We ran SevenNet-l3i5 (machine-learned potential) on PbSi2Ge3 in I-4m2 (remark: without LO-TO splitting) and found that its highest optical phonon frequency at Γ is 348 cm-1.
When ordered Sr0.5Ca0.5AlO3 in P4/mmm (9 GPa) is calculated with DFT-PBE, the electronic density of states near the Fermi level (within about 0.2 eV) is 0.629 states/eV per atom.
We ran r²SCAN+SOC on Lu3Sc5Se in P-62m and found that its electronic density of states near the Fermi level (within about 0.2 eV) is 1.064 states/eV per atom.
We ran DFT-PBEsol on a 2D form of PtSe2 (platinum(IV) selenide) (in-plane uniaxial ε = +1%, ⊥ shortest lattice translation) and found that its ΔE vs. the undeformed cell is 0.786 meV/atom and its uniaxial stress (tension positive) is 0.718 N/m.